DFT results

When HfAuGa (Pnma) is calculated with DFT (r2SCAN), the ρ_calc is 13.97 g/cm3, the energy relative to competing phases is 30 meV per atom, the cohesive energy (E_coh) is 4.76 eV/atom and the density of states at the Fermi energy is 0.10 per eV per atom. We ran r2SCAN+U+rVV10 on ZnNiSb2O5 (P1) and found that its ρ_calc is 5.93 g/cm3 and its energy relative to competing phases is 63 meV per atom. We ran DFT (r2SCAN) on In6O8(O2) (R-3) and found that its ρ_calc is 6.83 g/cm3, its energy relative to competing phases is 132 meV per atom and its cohesive energy (E_coh) is 4.28 eV/atom. We ran DFT (r2SCAN) on MgBeC (P4/nmm) and found that its ρ_calc is 2.77 g/cm3 and its cohesive energy (E_coh) is 4.33 eV/atom. We ran r2SCAN+U on DyV2O4 (Fddd) and found that its ρ_calc is 6.95 g/cm3 and its energy relative to competing phases is 39 meV per atom. We ran r2SCAN+rVV10 on CoRu2S6 (Pnnm) and found that its ρ_calc is 5.59 g/cm3, its energy relative to competing phases is 49 meV per atom, its cohesive energy (E_coh) is 4.71 eV/atom and its density of states at the Fermi energy is 0.28 per eV per atom. We ran r2SCAN+rVV10 on Co3TiS5 (P-3m1) and found that its ρ_calc is 4.78 g/cm3, its energy relative to competing phases is 26 meV per atom, its cohesive energy (E_coh) is 4.75 eV/atom and its density of states at the Fermi energy is 0.21 per eV per atom. When ordered Mg0.75Zn0.25S (P-43m) is calculated with DFT (r2SCAN), the ρ_calc is 2.53 g/cm3, the energy relative to competing phases is 35 meV per atom and the cohesive energy (E_coh) is 3.77 eV/atom. We ran r2SCAN+U on CrTi2O6 (I4_1md) and found that its ρ_calc is 4.42 g/cm3, its energy relative to competing phases is 46 meV per atom and its density of states at the Fermi energy is 0.17 per eV per atom. We ran DFT (r2SCAN) on InThMo2N5 (R3) and found that its ρ_calc is 8.47 g/cm3, its energy relative to competing phases is 124 meV per atom, its cohesive energy (E_coh) is 5.58 eV/atom and its density of states at the Fermi energy is 0.16 per eV per atom. We ran DFT (r2SCAN) on SrZnSn5 (Cc) and found that its ρ_calc is 5.51 g/cm3, its energy relative to competing phases is 73 meV per atom and its cohesive energy (E_coh) is 2.99 eV/atom. We ran r2SCAN+rVV10 on Nb3Rh2As2 (Pbam) and found that its ρ_calc is 9.39 g/cm3, its energy relative to competing phases is 198 meV per atom, its cohesive energy (E_coh) is 5.95 eV/atom and its density of states at the Fermi energy is 0.58 per eV per atom. When Ta2VBi (P4/mmm) (spin-unpolarized) is calculated with r2SCAN+rVV10, the ρ_calc is 12.95 g/cm3, the cohesive energy (E_coh) is 6.04 eV/atom and the density of states at the Fermi energy is 0.975 per eV per atom. We ran DFT (r2SCAN) on Ho2Fe2Ge2N (C2/m) and found that its ρ_calc is 8.85 g/cm3, its energy relative to competing phases is 75 meV per atom and its density of states at the Fermi energy is 0.33 per eV per atom. We ran r2SCAN+rVV10 on ScSBr (Pmmn) and found that its ρ_calc is 3.43 g/cm3, its energy relative to competing phases is -9 meV per atom and its cohesive energy (E_coh) is 5.03 eV/atom. When SbSiSe4 (C2/m) (spin-unpolarized) is calculated with r2SCAN+rVV10, the ρ_calc is 3.88 g/cm3 and the cohesive energy (E_coh) is 3.34 eV/atom. We ran DFT (r2SCAN) on Sr5Ga3TiTa3O18 (P3) and found that its ρ_calc is 6.86 g/cm3, its energy relative to competing phases is 61 meV per atom and its cohesive energy (E_coh) is 6.20 eV/atom. When InGa(BO3)2 (R-3) is calculated with DFT (r2SCAN), the ρ_calc is 5.29 g/cm3, the energy relative to competing phases is -2 meV per atom and the cohesive energy (E_coh) is 5.78 eV/atom. We ran DFT (r2SCAN) on Pt9Si (P4/nmm) and found that its ρ_calc is 18.97 g/cm3, its energy relative to competing phases is 30 meV per atom, its cohesive energy (E_coh) is 5.79 eV/atom and its density of states at the Fermi energy is 1.09 per eV per atom. We ran DFT (r2SCAN) on Zn2WO5 (P2_1/c) and found that its ρ_calc is 6.90 g/cm3, its energy relative to competing phases is 87 meV per atom and its cohesive energy (E_coh) is 5.07 eV/atom. When Ba3SrO3 (Pmmn) is calculated with DFT (r2SCAN), the ρ_calc is 4.75 g/cm3, the energy relative to competing phases is 41 meV per atom, the cohesive energy (E_coh) is 4.74 eV/atom and the density of states at the Fermi energy is 0.16 per eV per atom. When CaHg2O3 (C2) is calculated with DFT (r2SCAN), the ρ_calc is 7.96 g/cm3, the energy relative to competing phases is 3 meV per atom and the cohesive energy (E_coh) is 3.33 eV/atom. We ran DFT (r2SCAN) on Mg5Si (P2_1/m) and found that its ρ_calc is 1.86 g/cm3, its energy relative to competing phases is 75 meV per atom, its cohesive energy (E_coh) is 2.23 eV/atom and its density of states at the Fermi energy is 0.28 per eV per atom. When LiSn2As2 (R-3m) is calculated with rev-vdW-DF2, the ρ_calc is 5.54 g/cm3, the energy relative to competing phases is 0 meV per atom and the density of states at the Fermi energy is 0.32 per eV per atom. When NiGaTe2 (Pc) is calculated with r2SCAN+rVV10, the ρ_calc is 6.65 g/cm3, the energy relative to competing phases is 77 meV per atom, the cohesive energy (E_coh) is 3.50 eV/atom and the density of states at the Fermi energy is 0.18 per eV per atom. When SrLa3SbSe4 (Pnma) is calculated with DFT (r2SCAN), the ρ_calc is 5.53 g/cm3 and the cohesive energy (E_coh) is 4.98 eV/atom. When MoCoPd3P5 (P2_1) is calculated with r2SCAN+rVV10, the ρ_calc is 7.09 g/cm3, the energy relative to competing phases is 101 meV per atom, the cohesive energy (E_coh) is 4.67 eV/atom and the density of states at the Fermi energy is 0.28 per eV per atom. We ran DFT (r2SCAN) on NdYSc2O6 (Pm) and found that its ρ_calc is 5.39 g/cm3 and its energy relative to competing phases is 84 meV per atom. We ran DFT (PBEsol) on SrAu5Al2As (Pmma) and found that its ρ_calc is 11.52 g/cm3 and its density of states at the Fermi energy is 0.28 per eV per atom. When TcSiO4 (Cmmm) is calculated with DFT (r2SCAN), the ρ_calc is 5.65 g/cm3, the energy relative to competing phases is 126 meV per atom and the cohesive energy (E_coh) is 5.93 eV/atom. We ran DFT (r2SCAN) on CoGa2 (P4/mmm) and found that its ρ_calc is 7.51 g/cm3, its energy relative to competing phases is -11 meV per atom, its cohesive energy (E_coh) is 3.67 eV/atom and its density of states at the Fermi energy is 0.52 per eV per atom. When Hf4S5 (Cm) is calculated with r2SCAN+rVV10, the ρ_calc is 8.72 g/cm3 and the cohesive energy (E_coh) is 6.39 eV/atom.